Computed values

compound  space group  system  functional  remark  result
one Au adatom on free-standing monolayer 1T-PtSe2 with one Pt vacancy  -  initial adsorption site, atom arriving from below  r²SCAN+rVV10  this method missed its lab check  h above the central plane of the sheet -1.54 Å
reaction GaCl2(NSi2H6)(g) → GaCl(NSi2H6)(g) + Cl(g)  -  -  PBE0-D3(BJ)//ωB97X-D3(BJ)  not checked against measurements  bond strength (BDE, 0 K) 4.21 eV
polar orthorhombic (Pca21) HfO2 with Sc on 12.5% of the cation sites and F on 6.25% of the anion sites  -  0 GPa, Hf28Sc4O60F4 quasirandom supercell, single configuration  r²SCAN+rVV10  -  mean Z* of Sc 3.94 e; mean Z* of Hf 5.14 e; mean Z* of O -2.56 e; mean Z* of F -1.53 e
O-deficient site (V_O) with 2 H added, close to the a-HfO2/a-InGaZn4O7 interface  -  1.8 Å into the a-HfO2 from interface 1  TASK  one site in one model; the passivant doesn't stay bonded at the defect; the same calculation in HSE06 missed its lab check  (+4/+2) charge transition level above the a-InGaZn4O7 VBM 2.20 eV
a-Al2O3 with F coverage of 7.2 nm⁻²  -  Hf atom (bonded to 4 Cl, and to F and O of the surface) of intact adsorbed HfCl4, adsorbed at an areal density of 0.90/nm²  PBEsol ΔSCF on r²SCAN+rVV10 geometries  its lab check passed, but had no case like this; one small patch, and a learned potential made the glass; the surface is metastable, as it has a lower form; its calibration, in a metal, may not carry over; at best metastable, as a reacted form is lower; less sure for a transition metal in a compound  Hf 4f7/2 XPS peak position on a binding-energy scale zeroed at the adsorbate-free surface's vacuum level and calibrated with one measured line 22.86 eV
single N-for-O substitution in an amorphous oxide with cation composition In:Ga:Zn = 1:2:1  -  on the O site with neighbors Ga (1.95 Å), Ga (1.98 Å), Zn (2.03 Å) and In (2.16 Å) in the pristine host  DD-PBE0  a learned potential made the glass; not checked against measurements, and a related check on crystals missed; one site in one model  energy change on filling the oxygen vacancy from ½N2 (charge 0 before and -1 after, Fermi level at the conduction band edge, negative if favourable) -0.70 eV; energy change on filling the oxygen vacancy from ½N2 (charge +2 before and -1 after, Fermi level at the conduction band edge, negative if favourable) -1.99 eV
gas-phase dissociative ionization e⁻ + SiH2(nPr) → SiH(nPr)⁺ + H + 2 e⁻  -  -  ωB97M-V//ωB97X-D3(BJ)  not checked against measurements  0 K thermochemical threshold energy 10.60 eV
non-crystalline In–Ga–Zn oxide with [In]:[Ga]:[Zn] = 5:1:6  -  O atom (bonded to 3 In and 1 Zn; 3.64 Å from the defect) at interstitial H (charge +1; as a hydroxyl; nearest metals Zn at 2.5 Å, In at 2.6 Å, In at 2.7 Å, In at 3.1 Å and Ga at 3.2 Å)  r2SCAN  not checked against measurements; a learned potential made the glass; without the cell's charged background, about 0.2 eV higher per unit of positive charge; with the core hole its sign may differ  initial-state chemical shift of the O 1s binding energy from its mean in the defect-free film 0.30 eV; initial-state ΔBE(O 1s) vs. the same atom without the defect -0.03 eV
clean (0001) surface of ruthenium  -  intact adsorbed AlHMe2, adsorbed at an areal density of 0.99/nm²  r²SCAN on r²SCAN+rVV10 geometries  at best metastable, as a reacted form is lower  work function (WF) of the surface with the adsorbed species 4.25 eV
amorphous SiO2 surface bearing 4.1 OH groups per nm²  -  reaction [C6H4N3]* + RuO4 → [C6H4N3]O2RuO2* at a full inhibitor layer of benzotriazole (bound by benzotriazole + OH* → C6H4N3* + H2O; 2.1 per nm²), less one molecule per cell,, surface cell area 1.45 nm²  r²SCAN+rVV10  not checked against measurements; one patch of a glass that a learned potential made; the reference layer relaxed to a lower form; the slab has a lower form  reaction energy before product desorption, relative to the separated reactants -0.87 eV
surface reaction CH3CH2CH2CH_ads → CH3CH2CH2C_ads + H_ads on single-crystal W(110)  -  -  harmonic transition-state theory on rev-vdW-DF2  this method missed its lab check on barriers  decadic logarithm of the forward rate coefficient in s⁻¹ at 200 °C 11.4; decadic logarithm of the forward rate coefficient in s⁻¹ at 300 °C 11.8; decadic logarithm of the forward rate coefficient in s⁻¹ at 400 °C 12.2; log₁₀(k_−1/s⁻¹), reverse step, per site with θ = 1 for each reacting adsorbate, T = 300 °C 3.9
CH2CH* + O* -> CH2C* + OH* on Pt (111)  -  -  rev-vdW-DF2  -  d(C–H) at the transition state for the bond being cleaved 1.37 Å; dTS(H-O), forming bond 1.32 Å; modulus of the imaginary harmonic frequency of the transition structure on a rigid slab 1627 cm⁻¹; net QTAIM charge on the adsorbate in the transition state -0.61 e; zero-point energy correction to the forward activation energy -0.15 eV
β-Si3N4(0001) with 6.0 NH2 and 6.0 NH per nm²  -  band of the C-H stretch of CH3 bonded to N (mixed with the symmetric C-H stretch of CH3 bonded to N; the 3rd highest in wavenumber of 3 such; 2 modes per cell) at the reacting site after the step N-H* + Hf(NMe2)4 → N-Hf(NMe2)3* + HNMe2, 1.5 nm² cell  r²SCAN+rVV10  such values missed their lab check in r2SCAN+rVV10; the product may have lower forms  harmonic band position averaged over modes with intensities as weights 2892 cm⁻¹; anharmonicity-corrected wavenumber (Morse model) 2762 cm⁻¹; harmonic frequency of the deuterated isotopologue (D replacing H) 2085 cm⁻¹
gas-phase dissociative electron attachment e⁻ + BMe2(SMe) → BMe(SMe) + CH3⁻  -  -  CCSD(T)//ωB97X-D3(BJ)  not checked against measurements  0 K thermochemical threshold energy 4.25 eV
clean (100) surface of TiN  -  RuO4 adsorbed on a full inhibitor layer of pyridine (bound by pyridine → C5H4N* + ½ H2; 4.5 per nm²), less one molecule per cell,, surface cell area 1.78 nm², p = 10 Pa  transition-state theory on optB88-vdW//r²SCAN+rVV10  not checked against measurements; its electronic state is in doubt; with estimated vibrations  common logarithm of the fraction of sites occupied by the intact molecule at equilibrium at 250 °C, disregarding reactions 0.0
underdense amorphous InGaZnO4 of density 5.24 g/cm³  -  O atom (bonded to 1 In and 2 Ga; 3.22 Å from the defect) at an O vacancy holding one H (charge -1; as H on metal; the missing O was bonded to 1 In, 1 Ga and 1 Zn; nearest metals Zn at 1.6 Å, Ga at 2.1 Å, In at 2.7 Å, In at 3.6 Å and In at 3.7 Å)  HSE06 on r²SCAN geometries  such values missed their lab check; a learned potential made the glass; metals trap two of the electrons, and in HSE06 such forms are almost never as stable as charge +1; includes a lasting rearrangement of the glass  ¹⁷O quadrupole coupling constant (C_Q) -3.76 MHz
gaseous Si(NH2)(OMe)2⁻  -  singlet, anion of: amidodimethoxosilicon  ωB97X-D3(BJ)  -  zero-point energy EZP 2.981 eV
rutile SnO2  P42/mnm  N on O's site, charge +3, spin 1, about C1 symmetry, nucleus: Sn with 4 O at 1.92 to 2.07 Å and 1 N at 2.22 Å, 2.22 Å from the atom with the most spin  HSE06  this charge is never the stable one; the isotropic part lacks core polarization  A(¹¹⁹Sn) principal value (smallest in magnitude) -44.8 MHz; intermediate-magnitude principal value of the ¹¹⁹Sn hyperfine tensor -49.3 MHz; tin-119 hyperfine tensor eigenvalue with the largest absolute value -111 MHz
initially bare AlN(10-10), after replacing 2.2 N per nm² by 3 F each  -  reaction N(surface) + 3/2 F2(g) → 3 F(surface) + 1/2 N2(g), 0.93 nm² cell  HSE06//r²SCAN+rVV10  not checked against measurements  mean energy of reaction for building up this coverage from zero -13.81 eV
gaseous FeH2(CO)  -  name: carbonyldihydridoiron  ωB97M-V//ωB97X-D3(BJ)  not checked against measurements; a ground state's spin is unsure  vertical ionisation energy (VIE) 9.02 eV; IE_ad (rearranged cation structure) 6.46 eV; adiabatic electron affinity (AEA) 1.63 eV
breakdown of surface-bound Al(CH3)3 to adsorbed Al(CH3)2 and CH3 fragments on Al-terminated θ-CuAl2(001) precovered with 8.2 × 10¹⁴ Cl atoms/cm²  -  supercell area of 1.46 nm²  harmonic transition-state theory on r²SCAN+rVV10//rev-vdW-DF2  the same calculation in rev-vdW-DF2 missed its lab check on clean surfaces' barriers; the surface itself rearranges; the layer rearranges into a higher form than its reference, and a lower one may exist; may be too fast, as any rise to the separated fragments isn't counted  decadic logarithm of the forward rate coefficient in s⁻¹ at 200 °C 5.2; decadic logarithm of the forward rate coefficient in s⁻¹ at 300 °C 6.6; decadic logarithm of the forward rate coefficient in s⁻¹ at 400 °C 7.7
cubic diamond (carbon)  -  Al–B complex (Al_C–B_C), charge state 0, C_3v symmetry  HSE06 at r²SCAN's lattice  -  mean B–C distance (defect B to 3 C neighbours) 1.522 Å
perovskite (SrTiO3)_4 containing 1 substitutional Hf at Ti positions  -  (110) thin film at an equibiaxial strain of -2%, P1 phase, pseudocubic coordinates with a ≤ b, single-domain response at fixed strain and 0 K  r²SCAN+rVV10 with PBEsol's Born charges and ε∞  this method missed its lab check; for one orientation of the dopants; seems to include a switch that may be irreversible; the cell is polar, so this may be a frozen ferroelectric's response; r2SCAN+rVV10 missed a lab check of how strain shifts anatase's soft mode; omits the quantum motion that keeps real SrTiO3 non-polar  change in out-of-plane polarization from 0 to 1 MV/cm, for the softer sign of the field 30.69 μC/cm2; capacitive energy density at 1 MV/cm (E ⊥ film plane, softer bias direction) 2.28 J/cm³
indium monophosphide (InP)  F-43m  under equibiaxial tensile strain in the (110) plane, relaxed along the normal  r2SCAN  -  out-of-plane strain at 0.8% biaxial strain -0.5 %; out-of-plane strain at 2% biaxial strain -1.3 %; out-of-plane strain at 4% biaxial strain -2.3 %; out-of-plane strain at 6% biaxial strain -3.1 %; out-of-plane strain at 8% biaxial strain -3.8 %; out-of-plane strain at 10% biaxial strain -4.3 %
elementary step Al(C2H5)I* → Al(C2H5)* + I* on the Al-terminated (110) surface of γ-TiAl  -  -  RPBE//rev-vdW-DF2  this method puts whole depositions too far uphill  reaction energy for separately adsorbed reactants and products -0.03 eV
monoclinic ZrO2(-111) with a bridging hydroxyl coverage of 4.5 OH/nm²  -  reaction O-Zr(NMe2)3* + O3 → O-Zr(NMe2)2(NMeCH2-OOOH)* (oxidant's insertion; following O-H* + Zr(NMe2)4 → O-Zr(NMe2)3* + HNMe2; the grafted Zr is bonded to two O of the surface), 1.33 nm² supercell  r²SCAN+rVV10  -  zero-point correction to ETS, with the separated reactants as the zero of energy -0.09 eV; zero-point correction to ΔE_rxn, from the separated reactants to the product 0.12 eV
an O vacancy in amorphous In-Ga oxide (In:Ga = 3:1)  -  mean over 4 sites with 2 In + 2 Ga around the O site  HSE06  a learned potential made the glass; not checked against measurements  lowest single-hop vacancy migration barrier, charge +2 0.38 eV
wz-GaN:Zn,Si with 25% Zn and 25% Si as percentages of all cation sites  -  0 GPa, Ga24Zn12Si12N48 quasirandom supercell, single configuration  PBEsol  not checked against measurements  unit-cell parameter a 3.137 Å; c-axis length 5.110 Å
a free-standing (011) film of 8 cation layers cut from polar orthorhombic (Pca21) HfO2  -  polar axis c, in-plane lattice relaxed, with areas as cut, with 1 × (OH⁻ added on the positive face and H⁺ added on the negative face) per 37 Å² cell  one-shot HSE06 on r²SCAN+rVV10 orbitals and geometries  not checked against measurements; sensitive to the arrangement of H; the k-mesh can miss a band edge  ionization energy I at the face with positive polarization charge 7.85 eV; IP (P⁻ surface) 6.83 eV; electron affinity of the positive polar surface 2.21 eV; depth of the conduction band minimum below the vacuum level of the negative polar face 1.19 eV; theoretical bandgap (counting any surface states) 5.64 eV
the gas-phase dissociation CH2NMe2⁻ → NMe2 + CH2⁻  -  parent molecule: dimethylaminomethyl radical  ωB97M-V//ωB97X-D3(BJ)  not checked against measurements; the ion is at best metastable  reaction energy for dissociation at 0 K 3.15 eV
non-crystalline In–Ga–Zn oxide with [In]:[Ga]:[Zn] = 1:1:4  -  O atom (neighbours Zn at 1.99 Å (which has 4 O), Zn at 2.01 Å (4 O), Zn at 2.11 Å (4 O), In at 2.18 Å (6 O)), quenched sample no. 4, free of defects  HSE06 ΔSCF on r²SCAN geometries  not checked against measurements; a learned potential made the glass  O 1s XPS binding energy shift vs. the mean over O atoms in the defect-free film 0.01 eV
single P adatom on a MoS2 monolayer  -  -  transition-state theory on HSE06//r²SCAN+rVV10 with r²SCAN+rVV10's prefactor  the same calculation in r2SCAN+rVV10 missed its lab check on barriers  hopping rate per path in the easiest direction at 25 °C 110 s⁻¹; hopping rate per path in the easiest direction at 100 °C 11000 s⁻¹; hopping rate per path in the easiest direction at 250 °C 1.9e+06 s⁻¹; hopping rate per path in the easiest direction at 400 °C 3.4e+07 s⁻¹